Calculated properties

At the DFT-HSE06 level, the (100) surface of ε-HFeO2 [Pmn21] (8.3 Å film) shows a calculated electronic band gap of 2.6 eV. At the DFT-r2SCAN level, neutral niobium on the zinc site in Nb2Rh9Zn [P4/mmm, no. 123] (48-atom supercell, referenced to the pure elements) shows a formation energy E_f of -1.6 eV. According to r²SCAN+SOC, the (1 0 0) NaSr3Sb2H surface [Immm, no. 71] (11.8-Å-thick slab) has an electron work function of 3.3 eV. At the HSE06+D3(BJ) level, a neutral P interstitial in ZnP2O4H4 [Pmma] (44-atom cell) (remark: doubtful) shows a calculated largest E_g near the Fermi energy of 2.582 eV. According to vdW-DF3-opt1, neutral palladium on the gallium site in Pd3Cu3Ga2 [Pmmm, no. 47] (32-atom supercell, referenced to the pure elements) (remark: doubtful: it includes the strain energy of another functional's geometry) has a formation energy E_f of 0.7 eV. According to SevenNet-0 (machine-learned potential), Mn2Ni12InGa [I4/mmm, no. 139] has a formation energy from the elements of -0.1 eV/atom. According to DFT-r2SCAN, LaIr2Ge [I4_1/amd, no. 141] has an average DOS within approximately ±0.4 eV of the Fermi level of 0.380 states/eV per atom. At the r²SCAN+D3(BJ)-ATM level, the (1 0 0) BaPd2Sn2 surface [P4/nmm, no. 129] (4.7-Å-thick slab) shows a γ_surf of 0.9 J m⁻². At the MACE-MPA-0 (machine-learned potential) level, Ca6GaAl [I4/mmm] shows a volume of 33 Å^3/atom. At the TM level, the (10-10) CrIr2 surface [P-62m, no. 189] (12.4-Å-thick slab) shows an average DOS within approximately ±0.2 eV of the Fermi level of 1.034 states/eV per atom, a spin polarization near the Fermi level of 10.60 % and a largest on-site spin moment of 2.568 μ_B. At the DFT-PBEsol level, VNi7 [Amm2, no. 38] shows a volume of 11 Å^3/atom. According to MACE-MPA-0 (machine-learned potential), a neutral calcium self-interstitial in Ca2CoPt3Si4 [P-4m2, no. 115] (30-atom supercell, referenced to the pure elements) has a formation energy E_f of 3.0 eV. At the PET-MAD-S 1.6 (machine-learned potential) level, Zn substituting for Al in Ba2Al [I4/mmm] (1 in 9) shows a substitution energy of -0.1 eV. According to MACE-MPA-0 (machine-learned potential), ZnPbSe2 [P4/mmm, no. 123] has a Debye temperature from elastic constants of 211.0 K. According to DFT-HSE06, a (101) film of NbRh (about 11 Å thick, with Zr for the outermost Nb) has a calculated electronic band gap of 0.0 eV. At the vdW-DF3-opt2 level, the (10-10) Hf3Ti3Ge2Si surface [P-62m, no. 189] (18.1-Å-thick slab) shows an electron work function of 4.0 eV.